Calculated properties

DFT (r2SCAN) run on ordered Ge0.75Si0.25O2 (space group P2/m), substitutional indium on the silicon site, 1 in 4 (remark: doubtful: it includes the strain energy of another functional's geometry) finished: energy of substitution = 5.62 eV
DFT (PBEsol) run on FeSi-type RuSi, substitutional germanium on the silicon site, 1 in 16 finished: energy of substitution = 0.87 eV
PBE+D3(BJ) run on ordered GaSe0.75S0.25 (space group P3m1), substitutional nitrogen on the sulfur site, 1 in 4 finished: energy of substitution = 2.46 eV
DFT (LDA) run on CoNiCu2Al6 (space group P3m1), substitutional cadmium on the copper site (next to 8 Al and 3 Co), 1 in 6 (remark: doubtful: it includes the strain energy of another functional's geometry) finished: energy of substitution = 1.32 eV
DFT (LDA) run on Hf3ZrO8 (space group P1), P substituting for O (site 8 of 8), 1 in 16 (remark: doubtful: it includes the strain energy of another functional's geometry) finished: energy of substitution = 8.82 eV
DFT (PBEsol) run on Ti2WAl9 (space group P4/mmm), substitutional scandium on the titanium site, 1 in 4 finished: energy of substitution = -0.35 eV
DFT (r2SCAN) run on SnSi4C5 (space group Cm), B substituting for C (site 5 of 5), 1 in 15 (remark: doubtful: it includes the strain energy of another functional's geometry) finished: energy of substitution = 1.95 eV
DFT (PBEsol) run on CdIn2O4 (space group I41/amd), substitutional aluminum on the indium site, 1 in 8 (remark: doubtful: it includes the strain energy of another functional's geometry) finished: energy of substitution = -3.15 eV
DFT (PBE) run on ordered Ta0.25Nb0.75N (space group P-6m2), substitutional vanadium on the niobium site (site 2 of 2), 1 in 12 finished: energy of substitution = 0.33 eV
DFT (PBE) run on TaMoCo4 (space group F-43m), Au substituting for Co, 1 in 16 (remark: doubtful: it includes the strain energy of another functional's geometry) finished: energy of substitution = 1.26 eV
DFT (LDA) run on ordered Ge0.4Si0.6 (space group Cm), substitutional arsenic on the silicon site (site 4 of 6), 1 in 18 (remark: doubtful: it includes the strain energy of another functional's geometry) finished: energy of substitution = 0.50 eV
DFT (LDA) run on Bi3AlO6 (space group R3), substitutional lead on the bismuth site (site 3 of 3), 1 in 9 (remark: doubtful: it includes the strain energy of another functional's geometry) finished: energy of substitution = 0.86 eV
DFT (LDA) run on HfSSe (space group P3m1), substitutional bismuth on the sulfur site, under +1.5% of biaxial strain in the (0001) plane, 1 in 9 finished: energy of substitution = 3.22 eV
DFT (PBE) run on L21 LuAu2In, substitutional magnesium on the indium site, 1 in 8 (remark: doubtful) finished: energy of substitution = -0.60 eV
DFT (PBEsol) run on ordered Si0.5Ge0.25Sn0.25 (space group P3m1), substitutional bismuth on the tin site (site 2 of 2), 1 in 8 (remark: doubtful: it includes the strain energy of another functional's geometry) finished: energy of substitution = 0.89 eV
PET-OMat-S (machine-learned potential) run on A15 Nb3Ir, substitutional gold on the iridium site, 1 in 8 finished: energy of substitution = 1.40 eV
vdW-DF2 run on GeBi2Sb2Te7 (space group P3m1), substitutional tin on the antimony site (site 2 of 2), 1 in 6 (remark: doubtful: it includes the strain energy of another functional's geometry) finished: energy of substitution = -0.09 eV
DFT (r2SCAN) run on NaAlI4 (space group Pnma), substitutional potassium on the sodium site, 1 in 4 finished: energy of substitution = -0.56 eV
SevenNet-0+D3(BJ) (machine-learned potential) run on nevskite (BiSe) (space group P-3m1), Cl substituting for Se (site 1 of 3), 1 in 18 finished: energy of substitution = -0.60 eV
DFT (PBEsol) run on ScZnInO4 (space group R3m), substitutional silicon on the indium site, 1 in 4 (remark: doubtful) finished: energy of substitution = -0.46 eV
optB88-vdW run on Au2ZnSnTe4 (space group I-42m), Bi substituting for Sn, 1 in 4 (remark: doubtful: it includes the strain energy of another functional's geometry) finished: energy of substitution = 0.48 eV
DFT (PBE) run on ZrGe3Si2N8 (space group Imm2), substitutional gallium on the germanium site (6-fold site), 1 in 6 finished: energy of substitution = 0.90 eV
PET-OMAD-S (machine-learned potential) run on Ge3Si5 (space group P1), Bi substituting for Ge (site 1 of 3), 1 in 12 finished: energy of substitution = 1.38 eV
DFT (PBEsol) run on CaHgGeSb2 (space group P-6m2), substitutional sodium on the calcium site, 1 in 6 finished: energy of substitution = 1.18 eV
MACE-MPA-0 (machine-learned potential) run on Cu2InAlO4 (space group R-3m), substitutional zinc on the aluminum site, 1 in 4 finished: energy of substitution = 3.72 eV
DFT (PBE) run on cubic SrTiO3 (space group Pm-3m), La substituting for Sr, 1 in 8 (remark: doubtful: it includes the strain energy of another functional's geometry) finished: energy of substitution = -0.85 eV
PBE+D3(BJ) run on Mg2ZnO3 (space group P2/m), substitutional aluminum on the zinc site, 1 in 8 (remark: doubtful: it includes the strain energy of another functional's geometry) finished: energy of substitution = -1.66 eV
DFT (PBE) run on Si2N2O (space group Cmc21), substitutional germanium on the silicon site, 1 in 12 finished: energy of substitution = 2.85 eV
LAK run on ordered Ga0.25Al0.75N (space group Cm), substitutional germanium on the gallium site (site 1 of 2), 1 in 4 (remark: doubtful: it includes the strain energy of another functional's geometry) finished: energy of substitution = 3.60 eV
DFT (PBEsol) run on Cd3Zn2S3Se2 (space group Cm), substitutional bismuth on the sulfur site (next to 1 Cd and 3 Zn), 1 in 9 finished: energy of substitution = 2.94 eV
DFT (PBE) run on C15 ScNi2, substitutional silver on the nickel site, 1 in 16 finished: energy of substitution = 1.11 eV
r²SCAN+rVV10 run on InGa2AlP4 (space group P-4m2), O substituting for P (next to 2 Al and 2 Ga), 1 in 16 (remark: doubtful: it includes the strain energy of another functional's geometry) finished: energy of substitution = -1.15 eV